The etch step (*O)SiF3 + CH3F(g) → *OCH3 + SiF4(g) (CH3F breaking the last Si-O back bond; once the site has reacted with 1 HF) on amorphous SiO2 with 4.1 F per nm² (at the Si that starts bonded to F at 1.56, F at 1.57, F at 1.57 and O at 1.61 Å, whose 1.61 Å bond breaks, 1.45 nm² cell) was studied in RPBE//r2SCAN+rVV10 (remark: r2SCAN+rVV10 missed its lab check on barriers; one patch of a glass that a learned potential made; one site of one small amorphous model; the surface is metastable, as it has a lower form), where its activation energy from the adsorbed state equals 2.68 eV, its ΔE‡ measured from the separated reactants equals 2.88 eV, its backward barrier from the surface-bound products equals 2.96 eV and its overall energy barrier (largest increase from any state to a subsequent one, including desorption) equals 2.88 eV.
Within HSE06-D3(BJ)//r2SCAN+rVV10, the ligand transfer F* + SiCl2(CH3)2 → Cl* + SiFCl(CH3)2, which hands Cl to a top Y atom (originally bonded to 3 O and 3 F) on fluorinated bixbyite Y2O3(111), with 3.1 F per nm² (1.94 nm² cell) (remark: r2SCAN+rVV10 missed its lab check on barriers) is found to have an activation energy from the adsorbed state of 1.10 eV, an energy of the TS referenced to the separated reactants of 0.14 eV, a backward barrier from the adsorbed product state of 1.63 eV and an overall barrier including desorption (largest rise from any state to a later one) of 1.10 eV.
The etch step CCl4(g) → CCl (on 3 Mo) + 3 Cl (each on 3 Mo) (CCl4 breaking its C-Cl bond) on bare Mo(110) (1.12 nm² cell) was studied in r2SCAN+rVV10 (remark: not checked against measurements; no saddle was found), where its ETS − EIS equals 0.00 eV.
The etch step (*Si)GeCl3 + *Si-Cl → *Si-*Si + GeCl4(g), where the two that stay were already bonded before the step (GeCl4 leaving, with a neighbour's Cl; once the site has reacted with 2 Cl2) on Si0.5Ge0.5(100)-(2×1), with one Cl on each dimer atom (at a site where one Ge atom starts bonded to Cl at 2.17, Cl at 2.17, Cl at 2.17, Si at 2.52 Å, 1.22 nm² cell) was studied in RPBE//r2SCAN+rVV10 (remark: r2SCAN+rVV10 missed its lab check on barriers; a lower path may exist; includes the strain of a crowded layer; one random arrangement of the alloy), where its activation energy Ea equals -1.16 eV, its backward barrier from the adsorbed product state equals 0.45 eV and its overall barrier including desorption (largest rise from any state to a later one) equals 0.00 eV.
The reaction O-H* + MoCl5 → O-MoCl4* + HCl on Cu2O(100) with 5.6 bridging OH per nm² (a model of copper's native oxide) (1.43 nm² cell) was studied in optB88-vdW//r2SCAN+rVV10 (remark: r2SCAN+rVV10 missed its lab check on barriers; a lower path may exist; an electron probably moves on adsorption; includes a rearrangement of the surface), where its activation barrier from the adsorbed state equals 0.37 eV.
Within RPBE//r2SCAN+rVV10, the etch step (*Si)SiI3 → *SiI + SiI2(g) (SiI2 leaving) on hydrogen-terminated silicon (111) with one Si-H bond per top-layer atom (supercell cross-section 1.15 nm²) (remark: r2SCAN+rVV10 missed its lab check on barriers) is found to have an activation barrier of 1.28 eV and an overall energy barrier (largest increase from any state to a subsequent one, including desorption) of 1.28 eV.
The reaction SiMe3(NMe2) → C5H14NSi* + H* (by C-H scission; SiMe3(NMe2) = (dimethylamino)trimethylsilane) on bare Pt(111) (1.07 nm² cell) was studied in rev-vdW-DF2//r2SCAN+rVV10 (remark: r2SCAN+rVV10 missed its lab check on barriers; its electronic state is in doubt), where its activation barrier from the adsorbed state equals 0.61 eV and its transition-state energy referenced to the reactants at infinite separation equals -0.59 eV.
The reaction HfCp2Me2 → Hf(C5H5)2Me* + Me* (HfCp2Me2 = bis(cyclopentadienyl)dimethylhafnium) on a-HfO2 (6.7 OH/nm²) (simulation cell cross-section 1.19 nm²) was studied in HSE06-D3(BJ)//r2SCAN+rVV10 (remark: r2SCAN+rVV10 missed its lab check on barriers; a lower path may exist; one patch of a glass that a learned potential made), where its activation barrier from the adsorbed state equals 1.39 eV and its transition-state energy referenced to the reactants at infinite separation equals -0.11 eV.
Within RPBE//r2SCAN+rVV10, the reaction H(g) + H* → H2(g) (abstraction by a radical) at a surface N atom on H-covered (000-1) surface of GaN (0.75 ML H coverage, 1.05 nm² surface cell) (remark: r2SCAN+rVV10 missed its lab check on barriers) is found to have an activation energy from the adsorbed state of 0.22 eV, an apparent barrier referenced to separated reactants of 0.28 eV, a backward barrier from the adsorbed products of 0.29 eV and an overall energy barrier including desorption (largest rise from any state to a later one) of 0.28 eV.
The reaction N-H* + MoCl5 → N-MoCl4* + HCl at a full inhibitor layer of dichlorodimethylsilane (bound by SiMe2Cl2 + H* → SiC2H6Cl* + HCl; 2.6 per nm²) on amorphous Si3N4 with 4.3 NH2 and 4.3 NH per nm² (1.16 nm² cell) was studied in rev-vdW-DF2//r2SCAN+rVV10 (remark: not checked against measurements; from a constrained structure, not a true saddle; its edge-sharing tetrahedra may be unusually reactive; its electronic state is in doubt; one patch of a glass that a learned potential made; the slab has a lower form), where its activation barrier from the adsorbed state equals 1.00 eV.
The etch step (*Ge)3GeH + HCl(g) → (*Ge)3GeCl + H2(g) (HCl replacing H) on hydrogen-terminated germanium (111) with one Ge-H bond per top-layer atom (supercell cross-section 1.25 nm²) was studied in HSE06-D3(BJ)//r2SCAN+rVV10 with a CCSD(T) cluster correction (remark: r2SCAN+rVV10 missed its lab check on barriers), where its activation energy from the adsorbed state equals 1.54 eV, its ΔE‡ measured from the separated reactants equals 1.41 eV, its backward barrier from the surface-bound products equals 2.11 eV and its overall energy barrier (largest increase from any state to a subsequent one, including desorption) equals 1.54 eV.
The reaction OH* + EtOH → OEt* + H2O (EtOH = ethanol) on a-TiO2 (4.1 OH/nm²) (simulation cell cross-section 1.46 nm²) was studied in rev-vdW-DF2//r2SCAN+rVV10 (remark: r2SCAN+rVV10 missed its lab check on barriers; a lower path may exist; one patch of a glass that a learned potential made; the saddle may be that of another motion), where its activation barrier from the adsorbed state equals 0.46 eV and its transition-state energy referenced to the reactants at infinite separation equals -0.61 eV.
Within optB88-vdW//r2SCAN+rVV10, the reaction [C5H9O2]* + MoO2Cl2 → Cl* + [C5H9O2]MoO2Cl* at a full inhibitor layer of pivalic acid (bound by tBuCOOH → C5H9O2* + ½ H2; 3.9 per nm²) on clean TiN(100) (simulation cell cross-section 1.78 nm²) (remark: not checked against measurements; from a constrained structure, not a true saddle; its electronic state is in doubt; the adsorbed precursor is ionized, so this holds only at about one per cell; the reference layer relaxed to a lower form) is found to have an activation barrier from the adsorbed state of 3.50 eV.
The etch step PF3(g) → F (on 1 Al) + PF2 (on 1 Al and 1 O) (PF3 breaking its P-F bond) on pristine (0001) facet of α-Al2O3 (supercell cross-section 1.37 nm²) was studied in HSE06-D3(BJ)//r2SCAN+rVV10 (remark: not checked against measurements), where its activation energy from the adsorbed state equals 0.42 eV, its ΔE‡ measured from the separated reactants equals -0.36 eV and its reverse barrier height equals 1.56 eV.
The reaction C (second layer) + Si (top layer) → C (top layer) + Si (second layer) (direct exchange between the top two layers; the two bonded atoms swap places directly, with no adatom or vacancy to help) on Si(001)-(2×1):H at an in-plane strain of −1.5% (periodic surface cell, 2.29 nm²) was studied in HSE06-D3(BJ)//r2SCAN+rVV10 (remark: not checked against measurements; a spin crossing wasn't calculated; a structure isn't fully relaxed; its electronic state is in doubt), where its reaction barrier equals 3.09 eV and its activation energy of the reverse reaction equals 3.47 eV.
The ligand transfer F* + Hhfac → hfac* + HF, which hands hfac to a top Al atom (originally bonded to 6 F) on six-coordinate site of α-AlF3(01-12) (1.92 nm^2 surface supercell) was studied in HSE06-D3(BJ)//r2SCAN+rVV10 (remark: r2SCAN+rVV10 missed its lab check on barriers), where its activation energy from the adsorbed state equals 1.58 eV, its energy of the TS referenced to the separated reactants equals 0.00 eV and its backward barrier from the adsorbed product state equals 1.83 eV.